| formula | space group | system | theory | remark | result |
|---|---|---|---|---|---|
| triclinic Ni3Si4 | P-1, #2 | neutral Ni vacancy (V(Ni)) (8-fold site), calculated in a cell of 35 atoms | HSE | - | average DOS within approximately ±0.4 eV of the Fermi level 0.252 states/eV per atom |
| MgLaRhGe2 | I-4m2 | Sr substituting for La, 1 in 5 | GGA-PBEsol | - | average DOS within approximately ±0.4 eV of the Fermi level 0.549 states/eV per atom |
| hexagonal SnTi2 | P63/mmc, #194 | substitutional Ta impurity at the Ti site (Ta(Ti)) (11-fold site), sublattice concentration 1/24 | MS2 | - | average DOS within approximately ±0.4 eV of the Fermi level 0.888 states/eV per atom |
| cubic In6Zr | Fm-3m, #225 | substitutional Mg impurity at the In site (Mg(In)), sublattice concentration 1/24 | GGA-PBEsol | - | average DOS within approximately ±0.4 eV of the Fermi level 0.512 states/eV per atom |
| orthorhombic Al3Co4Ge | Pmmm, #47 | neutral Co vacancy (V(Co)) (next to 6 Al, 6 Co and 2 Ge), calculated in a cell of 32 atoms | HSEsol | - | average DOS within approximately ±0.4 eV of the Fermi level 0.262 states/eV per atom; spin polarisation in the vicinity of the Fermi level 10.26 %; net magnetic moment of the simulation cell (spin only) 10.08 μB; largest on-site spin moment 1.026 μB |
| tetragonal SScZr | P4/nmm, #129 | - | GGA-PBEsol | - | average DOS within approximately ±0.4 eV of the Fermi level 0.798 states/eV per atom |
| trigonal C2In2VZr3 | P3m1, #156 | - | r2SCAN+D3(BJ)-ATM | doubtful: a missing or small moment may come from starting with too little spin, or none | average DOS within approximately ±0.4 eV of the Fermi level 0.418 states/eV per atom |
| rhombohedral La2Ni9Sr | R-3m, #166 | neutral antisite Sr on the La sublattice (Sr(La)), calculated in a cell of 36 atoms | HISS | - | average DOS within approximately ±0.4 eV of the Fermi level 0.276 states/eV per atom; spin polarisation in the vicinity of the Fermi level 20.18 %; largest on-site spin moment 0.708 μB |